Sr2CN2O (#166) by DFT-HSE06 -> ΔEf -1.51 eV per atom
Hf2GaO (R3m) by DFT (LDA) -> ΔEf -1.56 eV per atom
Ti3Zr3Au2 (R32) by PET-MAD-S 1.6 (machine-learned potential) -> ΔEf -0.34 eV per atom
BeZn4S5 (#119) by DFT-PBEsol -> ΔEf -0.87 eV per atom
Hf4Nb4ZnIn (#65) by DFT-r2SCAN -> ΔEf -0.12 eV per atom
SnPbHf2O6 (#160) by DFT (LDA) (remark: doubtful: it includes the strain energy of another functional's geometry) -> ΔEf -2.90 eV per atom
Na2LiTaS4 (#111) by DFT-HSE06 -> ΔEf -1.25 eV per atom
strontium zirconate (#11) by DFT-r2SCAN -> ΔEf -3.45 eV per atom [experiment: SrZrO3 (Pnma): formation enthalpy = -1767.3 kJ/mol (298 K)]
Rb2AuBr3Cl (Amm2) by DFT-HSE06 -> ΔEf -1.23 eV per atom
Hf2Sn2O (P-3m1) by DFT-HSE06 -> ΔEf -0.85 eV per atom
ZrRu2N3 (#123) by PET-OMat-S (machine-learned potential) -> ΔEf -0.15 eV per atom
Nb6IrNi (#200) by rev-vdW-DF2 -> ΔEf -0.23 eV per atom
Mo4W5 (#164) by PET-OMat-S (machine-learned potential) -> ΔEf -0.01 eV per atom
YPtGe3 (#107) by DFT-PBEsol -> ΔEf -0.63 eV per atom
Mg4ZnTe5 (#160) by vdW-DF2 -> ΔEf -0.92 eV per atom
La2ZnSn (#25) by DFT-r2SCAN -> ΔEf -0.60 eV per atom
SrInGa (P3m1) by BEEF-vdW -> ΔEf -0.40 eV per atom
MgCdO2 (#15) by DFT-HSE06 (remark: doubtful: it includes the strain energy of another functional's geometry) -> ΔEf -1.70 eV per atom
Ti2PdB2 (#65) by RPA@r2SCAN -> ΔEf -0.83 eV per atom
BeHgS2 (#26) by SCAN+rVV10 -> ΔEf -0.70 eV per atom
SrAs2SeS3 (#1) by MS-PBEl -> ΔEf -0.68 eV per atom
CaMg2Se3 (#164) by WC (remark: doubtful: it includes the strain energy of another functional's geometry) -> ΔEf -1.53 eV per atom
Sr2PtO4 (Cmmm) by DFT-HSE06 -> ΔEf -1.90 eV per atom
Al3BN2P2 (#115) by DFT-HSE06 (remark: doubtful: it includes the strain energy of another functional's geometry) -> ΔEf -0.84 eV per atom